Computed values

## Al3CuEr3Ge2(10-10) surface (P-62m, no. 189)
PBEsol results
E_surf: 1.32 J m-2

## H12O4HfNbF12 (P-1, no. 2)
r2SCAN+rVV10 results
bulk elastic modulus: 17 GPa

## GaSc2S (Cmcm, no. 63), neutral Ga vacancy (VGa), at the Ga-rich extreme
r2SCAN results
formation energy E_f: 2.28 eV

## Pt2HoSi (Pnma, no. 62)
r2SCAN results
remark: 4f moments left out
magnetic moment: 0.00 μB/atom

## Sc4GeTe3 (Cmmm, no. 65)
r2SCAN results
volume per atom: 24.5 Å3/atom

## Bi2Ti2SrO (P4/mmm, no. 123)
PBEsol results
volume per atom: 22.3 Å3/atom

## Y3AlO6 (Cmc21)
G₀W₀@r2SCAN, before the exciton results
computed G₀W₀ quasiparticle gap (excitonic effects neglected): 6.77 eV

## Pd7Fe (Fm-3m, no. 225)
r2SCAN results
shear modulus: 62 GPa
Young's modulus (Y): 167 GPa

## Al18Ta2Mg3 (Fd-3m, no. 227)
r2SCAN results
formation enthalpy: -0.14 eV per atom

## RuMnP (P-62m, no. 189)
r2SCAN results
formation enthalpy: -0.66 eV per atom

## Co2CrTi3 (Cmmm, no. 65)
r2SCAN+rVV10 results
volume per atom: 13.4 Å3/atom

## CdZr6N4 (Cmcm)
r2SCAN+rVV10 results
volume per atom: 14.7 Å3/atom

## Cu5Mg (R32, no. 155)
MS2 results
volume per atom: 12.3 Å3/atom

## RbDyZnTe3 (Cmcm), (010) surface
r2SCAN results
remark: 4f levels left out
electron affinity χ from a semilocal functional: 1.36 eV
VBM depth below vacuum (semi-local functional): 3.11 eV

## Th3Y (C2/m, no. 12)
r2SCAN results
remark: 65% if the elements aren't told apart
fractional area of the dominant set of symmetry-equivalent faces on the Wulff polyhedron: 35 %

## Mg2HgCdS4 (Pmn21)
r2SCAN+rVV10 results
remark: no self-trapped carrier was found
energy gain upon hole self-trapping: 0.00 eV

## La4Ca3O9 (Cc, no. 9)
HSE06 results
computed smallest valence-to-conduction band separation at the same k-point: 5.45 eV

## Al10Ge2O19 (Cmc21), (110) surface
r2SCAN results
E_surf: 1.45 J m-2

## Ga2Ta3 (P4/mbm, no. 127)
r2SCAN results
shear modulus: 120 GPa
Young's modulus (Y): 300 GPa

## Ni5Ti3 (P4/mmm, no. 123)
r2SCAN results
volume per atom: 12.4 Å3/atom

## CrLaO3 (Pnma, no. 62), neutral La vacancy (VLa), at the La-rich extreme
r2SCAN results
formation energy E_f: 9.79 eV

## AgHf (P4/nmm, no. 129)
r2SCAN results
formation enthalpy: -0.12 eV per atom

## Bi2O6S(001) surface (C2/c, no. 15)
r2SCAN results
E_surf: 0.44 J m-2

## Al4CaS7(101) surface (Pmn2_1, no. 31)
r2SCAN results
E_surf: 0.47 J m-2

## Ba2CaMoO6 (Fm-3m)
r2SCAN results
bulk elastic modulus: 123 GPa

## TbRbS2 (R-3m, no. 166)
r2SCAN+rVV10 results
remark: 4f levels left out
computed energy band gap: 2.61 eV

## BaCa23Sn4O32 (Cmmm)
r2SCANh results
magnetic moment: 0.00 μB/atom

## Mo3W4V2 (I4/mmm, no. 139)
r2SCAN results
mean surface energy of the equilibrium morphology: 3.33 J m-2
fractional area of the dominant set of symmetry-equivalent faces on the Wulff polyhedron: 44 %
flatness of the minimum-surface-energy crystal shape: 1
elongation of the Wulff shape: 1
ECS sphericity: 0.96
formation energy at a particle size of 5 nm: 0.320 eV per atom

## TiIrGe (Pnma)
a learned potential, Reuss's bound at 300 K, on a structure that the potential relaxed and DFT didn't results
Reuss bulk modulus at 300 K from a machine-learning interatomic potential: 194.5 GPa

## CuDyOSe (P4/nmm, no. 129)
HSE06 with spin-orbit coupling where it matters, averaged at 300 K, over all directions results
remark: without spin-orbit coupling
HSE06 mean hole effective mass m_h*: 0.71 mₑ

## VNa2O3(011) surface (Pnma, no. 62)
r2SCAN+rVV10 results
electron affinity χ from a semilocal functional: 0.45 eV
VBM depth below vacuum (semi-local functional): 1.85 eV

## Ru5TaHf2B2 (P4/mbm, no. 127)
r2SCAN results
calculated density: 12.97 g/cc
energy relative to the most stable decomposition products: -69 meV/atom
cohesive energy: 7.21 eV per atom
DOS at the Fermi level: 0.30 per eV per atom